Computed values

[rev-vdW-DF2] Ru(chd)(CO)3 adsorbed on Ru(0001) precovered with 10.1 H per nm², 1.59 nm² cell, chd: 1,3-cyclohexadiene (remark: the search may have missed a lower arrangement of the layer): minimum Ru(ads)-Ru(surf) bond distance = 2.75 angstrom, d_min(C–Ru), adsorbate C to surface Ru = 2.12 angstrom, d_min(O–Ru), adsorbate O to surface Ru = 2.15 angstrom, d_max(Ru-C) within the adsorbate = 2.26 angstrom, max. C-C bond length (adsorbate) = 1.54 angstrom, r(C–O) within the adsorbate = 1.25 angstrom